| formula | space group | system | theory | remark | result |
|---|---|---|---|---|---|
| surface reaction SiH3N(CH3)2_ads → SiH2N(CH3)2_ads + H_ads on single-crystal Mo(111) | - | - | rev-vdW-DF2 | this method missed its lab check; it probably has a faster way to split | E_a from the adsorbed reactant 0.02 eV; E_TS − E(gas-phase reactant) -2.26 eV |
| 2H-tungsten(IV) sulfide | No. 194 | point defect Sn_W | r2SCAN+rVV10 | this charge state isn't settled | QTAIM charge of the Sn atom with the defect in the 0 charge state 1.61 e |
| a-HfO2 between two TiN(001) contacts (5.2 extra O/nm²) | - | Hf atom (bonded to 5 O at 1.99 to 2.09 Å; 3.5 Å into the amorphous HfO2 from the electrode's outer plane) in a stack | PBEsol ΔSCF on r2SCAN geometries | atoms' shifts narrowly missed their lab check; one small model of the interface; the stack has a lower, rebuilt form; the oxide's binding energies are probably too high | Hf 4f binding-energy shift from gaseous HfF4 (Fermi-level reference for the solid, vacuum-level reference for the gas) -8.75 eV |
| Nb-doped ZnO (P63mc, 6.25% of Zn sites substituted, 2.6×10²¹ cm⁻³) | - | periodic array of neutral dopants, at the undoped r2SCAN lattice, no spin-orbit coupling | HSE06 on r2SCAN geometries | not checked against measurements | cell volume times rms matrix element of the dopant potential between conduction states separated by 0.60 Å⁻¹ and lying 1.05 eV from the band edge 9 eV Å³ |
| Sr-doped m-HfO2 (P21/c), 6.25 cat% Sr, with 3.12% compensating O vacancies | - | clamped to the polar phase's (001) plane at 0% biaxial strain, in its own lowest orientation, one quasi-random Hf30Sr2O62 cell | r2SCAN+rVV10 | - | Bader charge of Sr (average) 1.59 e; Bader charge of Hf (average) 2.71 e; Bader charge of O (average) -1.36 e |
| elemental ruthenium | No. 225 | in tension along [111], other stresses relaxed | r2SCAN | past the first instability in r2SCAN | transverse strain perpendicular to the loading direction and to [1-10] at 5% tensile strain -0.8 %; transverse strain perpendicular to the loading direction and to [1-10] at 7.5% tensile strain -1.1 %; transverse strain perpendicular to the loading direction and to [1-10] at 10% tensile strain -1.4 %; transverse strain perpendicular to the loading direction and to [1-10] at 12.5% tensile strain -1.7 %; transverse strain perpendicular to the loading direction and to [1-10] at 15% tensile strain -2.0 %; transverse strain perpendicular to the loading direction and to [1-10] at 17.5% tensile strain -2.3 % |
| amorphous SiO2 with 4.1 OH groups/nm² | - | O atom (in a molecule with no bond to the surface; bonded to C and Si; accepting an H bond from O) of intact adsorbed SiMe3(OEt), coverage 0.69 per nm² | HSE06 ΔSCF on r2SCAN+rVV10 geometries | not checked against measurements; one small patch, and a learned potential made the glass; the surface is metastable, as it has a lower form | core-level O 1s binding-energy shift (relative to O bonded to C and Si in gaseous SiMe3(OEt)) 0.23 eV |
| Mo atom inserted into amorphous GeSe2 | - | charge 0, mean over cells' lowest sites | r2SCAN | not checked against measurements; a learned potential made the glass; the guest binds to a flaw of the glass in some cells; the glass settled further in some cells | solution energy referenced to bulk Mo -0.15 eV; solution energy relative to an isolated Mo atom -5.77 eV |
| the gas-phase ion-pair formation e⁻ + Se(SiH3)Cl → Se(SiH3)⁺ + Cl⁻ + e⁻ | - | - | r2SCAN-D4//ωB97X-D3(BJ) | not checked against measurements | thermochemical threshold at 0 K 8.09 eV |
| rhodium monosilicide | No. 198 | complex of one Rh atom on an Si site and one Si vacancy | RPBE | the same calculation in r2SCAN missed its lab check on diffusion in compounds | diffusion energy barrier 0.88 eV; activation energy for diffusion (formation + migration), stoichiometric crystal at 300 °C 3.61 eV |
| amorphous InGaZnO4 containing an H_i defect | - | 168-atom sample no. 3 | HSE06 (relaxed in HSE06) + transition-state theory with r2SCAN prefactors | a learned potential made the glass; the activation energy is too high, to judge by measurements | activation energy for defect diffusion (charge +1, 100–400 °C) 1.56 eV; log10 of the diffusion pre-exponential factor D_0 in cm²/s, charge state +1, 100 to 400 °C -1.3 |
| gaseous GaMe2Br⁺ | - | doublet, cation of: bromodimethylgallium | ωB97X-D3(BJ) | - | minimum Ga–C distance between central atom and ligand 1.933 Å; longest centre–ligand distance r_max(Ga–C) 2.300 Å; distance between the gallium and bromine atoms 2.199 Å; minimum bond angle θ(Br–Ga–C) 102 deg; largest ∠Br–Ga–C 152 deg; bond angle ∠(C–Ga–C) 106 deg |
| gold | No. 225 | freestanding 1.43 nm (111) film, 6 atomic layers | r2SCAN | - | geometry-optimised interlayer separation (layers 1 and 2 from the top) 2.404 Å; geometry-optimised interlayer separation (layers 2 and 3 from the top) 2.362 Å; geometry-optimised interlayer separation (layers 3 and 4 from the top) 2.352 Å |
| amorphous phase of In-Ga-Zn-O with 5:1:3 cation stoichiometry | - | O atom (bonded to 2 In and 2 Zn; 2.73 Å from the defect) at an O vacancy holding one H (charge +1; as H on metal; the missing O was bonded to 2 In and 2 Zn; nearest metals Zn at 1.7 Å, In at 2.5 Å, In at 2.7 Å, Zn at 2.8 Å and Ga at 3.1 Å) | HSE06 on r2SCAN geometries | such values missed their lab check; a learned potential made the glass; includes a lasting rearrangement of the glass | C_Q(¹⁷O) -1.90 MHz |
| amorphous phase of In-Ga-Zn-O with 2:1:1 cation stoichiometry | - | O atom (neighbours Ga at 1.91 Å (which has 4 O), Zn at 1.96 Å (4 O), In at 2.24 Å (6 O), In at 2.33 Å (6 O); 2.3 Å from the defect) at an O vacancy (charge +2; the missing O was bonded to 1 In and 2 Ga; nearest metals In at 2.0 Å, Ga at 2.6 Å, Ga at 2.7 Å, Zn at 3.1 Å and Zn at 3.3 Å) | LAK on r2SCAN geometries | such values missed their lab check; a learned potential made the glass; the sign means little, as η is near 1 | C_Q(¹⁷O) 3.50 MHz; EFG asymmetry parameter η 0.98 |
| gaseous GeF3(NCMe) | - | name: (acetonitrile)trifluorogermanium | ωB97M-V//ωB97X-D3(BJ) | not checked against measurements | first adiabatic ionization energy 6.81 eV |
| the gas-phase ion-pair formation e⁻ + PdCp(allyl) → Pd(allyl)⁺ + Cp⁻ + e⁻ | - | - | PBE0-D3(BJ)//ωB97X-D3(BJ) | not checked against measurements | thermochemical threshold at 0 K 7.73 eV |
| Cu2O(100) with a bridging OH density of 5.6 nm⁻², as a model of the native oxide on Cu | - | reaction O-H* + HfI4 → O-HfI3* + HI, 1.43 nm² cell | HSE06-D3(BJ)//r2SCAN+rVV10 | not checked against measurements | final-state energy with products adsorbed, relative to reactants at infinite separation -1.26 eV; reaction energy from the separated reactants to the separated products -1.01 eV; overall reaction energy, separated reactants to separated products (annealed surface) -1.45 eV; by-product desorption energy 0.25 eV |
| oxygen vacancy (V_O) close to the interface between amorphous HfO2 and amorphous InGaZnO4 | - | 3.3 Å into the amorphous HfO2 from interface 2, at a site bonded to 4 Hf, Fermi level at the VBM of amorphous InGaZnO4, against O2 molecules | HSE06 | one site in one model; a lower structure may be missing; not checked against measurements | formation energy of the +2 charge state -2.44 eV |
| nickel disilicide(112) slab | - | fluorite structure, unreconstructed, terrace ending in a whole Si-Ni-Si layer, vicinal to (111), second lowest-energy edge termination in PBEsol at midway chemical potentials, whose least coordinated atom is Si with 5 neighbours, with 1 more Si atom per period than the crystal and its terraces would have | r2SCAN+rVV10 on rescaled PBEsol geometries | not checked against measurements | electron work function 4.82 eV |
| the reaction C2H4* → 2 CH2* on W(110) | - | - | optB88-vdW//rev-vdW-DF2 | not checked against measurements | energy of reaction with all species adsorbed separately -0.36 eV |
| the aqueous cleavage of the Si-O bond of Si(OSiH3)2F-OSiH3 (a cluster model of SiO2) by HF with HCl | - | 3 further explicit waters, etchant at 1 mol/L, its parts already together, associative path | r2SCAN-D4/SMD//B3LYP-D4 | this method missed its lab check | largest free energy barrier at 25 °C measured from the reactants or any preceding minimum 61.7 kJ/mol; log10 k (Eyring, per bond, k in s⁻¹, 25 °C, 1 M preassociated etchant) 2.0 |
| baddeleyite (zirconium(IV) oxide) | - | N_O-Nb_Zr, charge 0, at a 4-fold site of O, C1 symmetry, atom: the defect's N, with 1 Nb, 3 Zr and 4 O as neighbours | r2SCAN | - | largest principal self-force constant with all other atoms frozen 24.1 eV/Å²; self-force constant along the middle principal axis with the rest of the lattice frozen 14.2 eV/Å²; minimum principal value of the onsite force-constant tensor Φ_ii (all other atoms clamped) 11.4 eV/Å² |
| (2×2) N-adatom reconstruction of AlN(0001) (otherwise H-covered) | - | reaction C2H5* → C2H5(g) (desorption of a radical) at a surface N adatom, a neighbouring Al bears H, 1.00 nm² cell | r2SCAN+rVV10 | not checked against measurements | energy cost of desorption 3.86 eV |
| Cl at the Ir(111)/β-Si3N4(0001) coincidence interface | - | one solute atom per 1.60 nm², matched at 25:3 surface cells, rotated by 30°, Si3N4 strained by 3.2% and 3.2% | r2SCAN | not checked against measurements; an idealized interface, with no sites tried inside the Si3N4; may not be fully relaxed | solute free-surface segregation energy, Ir fracture surface vs bulk Ir substitutional site (negative if favourable) -6.26 eV |
| the gas-phase dissociative electron attachment e⁻ + MoH → Mo⁻ + H | - | - | B2GP-PLYP-D3(BJ)//ωB97X-D3(BJ) | not checked against measurements | thermochemical threshold at 0 K 1.75 eV |
| gaseous RhCp(C2H4)(CO) | - | - | ωB97M-V//PBE0-D3(BJ) | - | spin multiplicity 2S+1 of the electronic ground state 1 |
| Al3Ir | No. 194 | Al randomly substituted for Ir, 6.2 per 100 lattice sites, or 25% of the Ir sites | r2SCAN on PBEsol geometries | the perfect host distorts too; the lattice partly rebuilt itself on relaxing; a cell changed shape, which a film might not allow | approximate percentage of the projected density of states at E_F on Al atoms 46 %; approximate percentage of the projected density of states at E_F on Ir atoms 54 % |
| Ru/o-Hf0.5Zr0.5O2/Ru stack in short circuit ((111)-oriented Pca2_1 film, (0001)-oriented metal) | - | 6 cation planes thick, ordered alloy, hcp Ru strained to fit the film, abrupt single-domain model, polarization counted from cubic fluorite, with 1/2 F added for each outermost cation at its top interface, polarized toward the top interface | LDA on r2SCAN+rVV10 geometries | the same calculation in HSE06 missed its lab check | n-type SBH (polarization away from the interface) 1.56 eV; E_C − E_F at the interface that the polarisation points towards 1.78 eV; E_F − E_V at the interface that the polarisation points away from 2.46 eV; p-type SBH (polarization into the interface) 2.24 eV |
| the reaction CHCHCHCCH* → CHCHCHC* + CH* on Co/Si-terminated CoSi(100) | - | - | rev-vdW-DF2 | this method missed its lab check | E_a from the adsorbed reactant 1.29 eV |
| gas-phase reaction AlFI2 → AlI2 + F | - | - | a collision-limit estimate on ωB97M(2)//PBE0-D3(BJ) with Lindemann falloff | not checked against measurements | upper bound on the rate constant as log10(k/s⁻¹), 300 °C, 100 Pa N2 -42.0 |
| elemental tantalum | No. 229 | freestanding NW (wire axis ∥ [100], D = 1.32 nm), 25 atoms per repeat | RPBE on rescaled r2SCAN geometries | not checked against measurements | energy per atom relative to the bulk crystal at 0 K 0.825 eV atom⁻¹; effective surface energy γ_eff at 0 K (excess energy per nominal area) 2.37 J/m^2 |